DFT results

hexagonal Ta6FeP2 [P-62m] by AM05 -> cell volume per atom 15 A^3/atom
rhombohedral Mg2CdGe4O7 [R3m] by SOGGA (remark: doubtful: it includes the strain energy of another functional's geometry) -> formation enthalpy -1.3 eV per atom
trigonal Fe7Pd2 [P-3m1] by EAM (force field) -> C44 59.70 GPa, polycrystalline Poisson's ratio ν (Hill average) 0.331, longitudinal sound speed in the polycrystalline material 5.503 km s⁻¹, polycrystalline transverse sound velocity 2.764 km s⁻¹, Debye temperature ΘD from the average sound velocity 400.1 K
hexagonal TiZnGa [P63/mmc] by hybrid DFT (HSE06) -> softest optical mode frequency at q = 0 (negative if unstable) 68.64 1/cm
elpasolite Cs2NaInBr6 by DD-RSH-CAM -> theoretical bandgap 4.5 eV
hexagonal Zr2SiC [P63/mmc], (0001) biaxial strain, ε∥ = +1%, ε⊥ = 0 by DFT (r2SCAN) -> mean nearest-neighbour (NN) spacing 2.460 angstrom, minimum first-shell coordination distance d_min of C 2.327 angstrom, largest C–ligand distance in the first coordination shell 2.327 angstrom
quaternary Heusler MnRhCoSn [F-43m] by TPSS -> cell volume per atom 14 A^3/atom
tetragonal MnNi2Ga3 [P4/mmm], lattice parameters set to MnNi2Al3 values by hybrid DFT (HSE06) -> DOS within ~0.4 eV of EF 0.303 states/eV per atom, maximum atom-resolved spin moment 3.885 μ_B
rhombohedral Y2MnZrS6 [R3], parallel magnetic moments by DD-RSH-CAM -> net magnetic moment μ 0.5 μB/atom
Fe4PtMn4 [I4/mmm] by DFT-PBEsol -> net magnetic moment μ 0.4 μB/atom
hexagonal YTlSeTe [P-6m2] by DFT-PBEsol -> bulk modulus 40 GPa
rhombohedral COTe [R3m] by optB88-vdW -> electron effective mass m* 1.01 m_0
SrB6 [Pm-3m], -0.75% uniaxial strain along [110] by PET-OMat-S (machine-learned potential) -> softest optical mode frequency at q = 0 (negative if unstable) 164.2 1/cm
monoclinic Ag2CuIn2 [C2/m] by DFT-PBEsol -> average nearest-neighbor distance at the 12-coordinate Ag site 2.958 angstrom
trigonal Hg3Cd3SSe5 [P3m1] by DFT (r2SCAN) (remark: doubtful: the gap is so narrow that the bands may be crossed or inverted) -> theoretical direct band gap 0.049 eV
rhombohedral In4Al3P4Bi3 [R3m] by MACE-MPA-0 (machine-learned potential) -> formation enthalpy -0.1 eV per atom
Pb2Zn2SeTe3 [P-4m2], at 6 GPa by DFT (r2SCAN) -> volume strain εV -13.02 %
Ta4Mo2C3 [P3m1] by DFT-PBEsol -> bulk modulus 275 GPa
orthorhombic Nb2WVO8 [Cmmm] by DFT-PBEsol (remark: not the ground state; doubtful) -> cell volume per atom 11 A^3/atom
monoclinic La3Zn2Hg4 [C2/m] by SevenNet-0 (machine-learned potential) -> cell volume per atom 26 A^3/atom
tetragonal Fe5Sn [P4/mmm] by DFT-PBEsol -> C13 149.1 GPa, C33 249.5 GPa, C44 91.84 GPa, maximum atom-resolved spin moment 2.429 μ_B, polycrystalline Poisson's ratio ν (Hill average) 0.307
tetragonal CuTa4W5 [P4/mmm] by PET-OMAD-S (machine-learned potential) -> formation enthalpy 0.1 eV per atom
rutile NbO2 [P42/mnm] by DFT (r2SCAN) -> formation enthalpy -2.8 eV per atom; vs experiment: formation enthalpy -797 kJ/mol (rutile type)
triclinic Cu2ZnZrSSe3 [P1] by PET-MAD-S 1.6 (machine-learned potential) -> bulk modulus 67 GPa